Simulation summary

hybrid DFT (HSE06) predicts that rhombohedral Ba3Sr13Al8Ru8O48 (R3m) has a calculated electronic band gap of 1.89 eV. hybrid DFT (HSE06) gives monoclinic NaAg2F6 (C2/c) a site magnetic moment (max.) of 0.55 μ_B, a spontaneous magnetization of 0.00 T and a FM stabilisation energy against the most favourable competing order of -1 meV per magnetic atom. DFT (r2SCAN) predicts that rhombohedral Cr2Be17 (R-3m) (no spin) has a mass density of 2.75 g/cc, an E_coh of 3.77 eV/atom and a D(EF) of 0.429 per eV per atom. DFT (r2SCAN) gives monoclinic Zr3Nb4N8 (P2/m) a modulus of rigidity (G) of 157 GPa and a Young's modulus of 391 GPa. r2SCAN+rVV10 gives orthorhombic Sc2S3 (Fddd) a modulus of rigidity (G) of 43 GPa and a Young's modulus of 106 GPa. DFT (r2SCAN) predicts that Co7Ge (Im-3m) has a bulk modulus B0 of 193 GPa. G₀W₀@r2SCAN (with r2SCAN's spin-orbit coupling added) predicts that chalcopyrite MgSiAs2 (I-42d) has a calculated lowest direct energy gap at the G0W0 level including spin–orbit interaction of 2.05 eV and a calculated offset of the smallest direct gap above the band gap in G0W0 with SOC of 0.00 eV. r2SCAN+rVV10 predicts that orthorhombic Ta4P (Cmcm) (no spin) has a mass density of 14.98 g/cc, an E_coh of 7.87 eV/atom and a D(EF) of 0.471 per eV per atom. r2SCAN+rVV10 predicts that CsYMo2O8 (P2/c) has a volume of 15.7 Å³ per atom. r2SCAN+U+rVV10 gives rhombohedral Cr2Os2O11 (R-3m) an E_form of -1.34 eV/atom. DFT (r2SCAN) gives wurtzite InN (no spin) an E_form of -0.10 eV/atom. Experimentally, InN (P63mc) has a formation enthalpy of -4.2 kcal/mol (298 K). DFT (r2SCAN) gives orthorhombic WNF (Pbam) an E_form of -1.12 eV/atom.